DD-r²SCAN run on beta-SiC, Be_Si, spin state with total moment 2 μB for defect charge 0 and 1 μB for defect charge -1 (remark: the spin is unsure; such values missed their lab check) finished: ħω_eff, charge state q = 0, along the 0/-1 configuration coordinate = 49 meV, Franck–Condon relaxation energy in charge state -1 after a vertical transition from charge state 0 = 0.56 eV, S (q = -1, from the q = 0 geometry) = 7.0, ħω_eff, charge state q = -1, along the 0/-1 configuration coordinate = 76 meV
r2SCAN meta-GGA run on β-Ga2O3, Zn_Ga, Ga sublattice position coordinated by 4 O atoms, mean separation 1.84 Å, total spin magnetization 2 μB (charge state +1), 1 μB (charge state 0), metastable state of the 0 defect (remark: one charge would lose its carrier to a band; such values missed their lab check) finished: ħω_eff, charge state q = +1, along the +1/0 configuration coordinate = 24 meV, Franck–Condon relaxation energy in charge state 0 after a vertical transition from charge state +1 = 0.74 eV, S (q = 0, from the q = +1 geometry) = 19, ħω_eff, charge state q = 0, along the +1/0 configuration coordinate = 30 meV, emission bandwidth at 0 K for electron capture by a center of charge +1 = 0.49 eV
r2SCAN meta-GGA run on bixbyite In2O3 [Ia-3, No. 206], V_In-N_O pair, on In bonded to 6 O at 2.19 Å on average, magnetization 1 μB per cell at charge +3 and 0 μB per cell at charge +2 (remark: it has rearranged away from the named sites; one charge is never the lowest (negative U); the same atoms are lower as another defect; one charge would lose its carrier to a band; such values missed their lab check) finished: ħω_eff, charge state q = +3, along the +3/+2 configuration coordinate = 22 meV, Franck–Condon relaxation energy in charge state +2 after a vertical transition from charge state +3 = 0.66 eV, S (q = +2, from the q = +3 geometry) = 18, ħω_eff, charge state q = +2, along the +3/+2 configuration coordinate = 30 meV, emission bandwidth at 0 K for electron capture by a center of charge +3 = 0.42 eV
HSE06 hybrid DFT run on wurtzite GaN [P63mc, No. 186], Mg_Ga-Be_Ga pair, spin state with total moment 0 μB for defect charge 0 and 1 μB for defect charge -1 (remark: one charge is never the lowest (negative U); the spin is unsure; one vibration describes it poorly; such values missed their lab check) finished: ħω_eff, charge state q = 0, along the 0/-1 configuration coordinate = 53 meV, ħω_eff, charge state q = -1, along the 0/-1 configuration coordinate = 54 meV
HSE06 hybrid DFT run on HfO2 [Pca21, No. 29], Sr_Hf, spin state with total moment 1 μB for defect charge -1 and 0 μB for defect charge -2 (remark: one charge is never the lowest (negative U); such values missed their lab check) finished: ħω_eff, charge state q = -1, along the -1/-2 configuration coordinate = 29 meV, Franck–Condon relaxation energy in charge state -2 after a vertical transition from charge state -1 = 1.64 eV, S (q = -2, from the q = -1 geometry) = 48, ħω_eff, charge state q = -2, along the -1/-2 configuration coordinate = 31 meV, emission bandwidth at 0 K for electron capture by a center of charge -1 = 0.63 eV
r2SCAN meta-GGA run on zircon (ZrSiO4), V_Zr, spin state with total moment 1 μB for defect charge -1 and 0 μB for defect charge -2 (remark: one charge is never the lowest (negative U); such values missed their lab check) finished: ħω_eff, charge state q = -1, along the -1/-2 configuration coordinate = 33 meV, Franck–Condon relaxation energy in charge state -2 after a vertical transition from charge state -1 = 1.12 eV, S (q = -2, from the q = -1 geometry) = 20, ħω_eff, charge state q = -2, along the -1/-2 configuration coordinate = 49 meV, emission bandwidth at 0 K for electron capture by a center of charge -1 = 0.64 eV
HISS run on zinc blende InP [F-43m, No. 216], Na_In, spin state with total moment 0 μB for defect charge 0 and 1 μB for defect charge -1 (remark: the spin is unsure; one vibration describes it poorly; such values missed their lab check) finished: ħω_eff, charge state q = 0, along the 0/-1 configuration coordinate = 31 meV, S (q = -1, from the q = 0 geometry) = 68, ħω_eff, charge state q = -1, along the 0/-1 configuration coordinate = 26 meV
DD-r²SCAN run on Cu2O [Pn-3m, No. 224], H_i, total magnetic moment 1 μB for q = 0 and 0 μB for q = -1, metastable configuration at q = 0 (remark: one vibration describes it poorly; such values missed their lab check) finished: ħω_eff, charge state q = 0, along the 0/-1 configuration coordinate = 15 meV, S (q = -1, from the q = 0 geometry) = 15, ħω_eff, charge state q = -1, along the 0/-1 configuration coordinate = 15 meV, emission bandwidth at 0 K for electron capture by a center of charge 0 = 0.13 eV
DD-r²SCAN run on diamond cubic Si [Fd-3m, No. 227], Ga_Si-B_Si pair, spin state with total moment 0 μB for defect charge 0 and 1 μB for defect charge -1 (remark: the spin is unsure; such values missed their lab check) finished: ħω_eff, charge state q = 0, along the 0/-1 configuration coordinate = 11 meV, Franck–Condon relaxation energy in charge state -1 after a vertical transition from charge state 0 = 0.37 eV, S (q = -1, from the q = 0 geometry) = 21, ħω_eff, charge state q = -1, along the 0/-1 configuration coordinate = 18 meV, emission bandwidth at 0 K for electron capture by a center of charge 0 = 0.16 eV
r2SCAN meta-GGA run on rutile SnO2 [P42/mnm], N on O's site, net spin 0 μB at charge +5 and 1 μB at charge +4 (remark: it has rearranged away from the named sites; the same atoms are lower as another defect; an unsure charge correction; one charge would lose its carrier to a band; such values missed their lab check) finished: ħω_eff, charge state q = +5, along the +5/+4 configuration coordinate = 23 meV, Franck–Condon relaxation energy in charge state +4 after a vertical transition from charge state +5 = 1.43 eV, S (q = +4, from the q = +5 geometry) = 48, ħω_eff, charge state q = +4, along the +5/+4 configuration coordinate = 26 meV
DD-r²SCAN run on monoclinic ZrO2, Y_Zr, total magnetic moment 2 μB for q = +1 and 1 μB for q = 0, metastable configuration at q = +1 (remark: the same atoms are lower as another defect; such values missed their lab check) finished: ħω_eff, charge state q = +1, along the +1/0 configuration coordinate = 34 meV, Franck–Condon relaxation energy in charge state 0 after a vertical transition from charge state +1 = 1.30 eV, S (q = 0, from the q = +1 geometry) = 31, ħω_eff, charge state q = 0, along the +1/0 configuration coordinate = 37 meV, emission bandwidth at 0 K for electron capture by a center of charge +1 = 0.58 eV
r2SCAN meta-GGA run on rutile (TiO2), Ru_Ti, spin state with total moment 1 μB for defect charge +3 and 2 μB for defect charge +2 (remark: depends on the cell's size; such values missed their lab check) finished: ħω_eff, charge state q = +3, along the +3/+2 configuration coordinate = 23 meV, Franck–Condon relaxation energy in charge state +2 after a vertical transition from charge state +3 = 0.58 eV, S (q = +2, from the q = +3 geometry) = 16, ħω_eff, charge state q = +2, along the +3/+2 configuration coordinate = 24 meV, emission bandwidth at 0 K for electron capture by a center of charge +3 = 0.42 eV